derived from G₀W₀@r²SCAN predicts that Ca2Mg2GeSi in P4mm has a computed E_g^G₀W₀ of 0.62 eV. derived from G₀W₀@r²SCAN predicts that InCl3 in No. 12 has a computed E_g^G₀W₀ of 6.08 eV.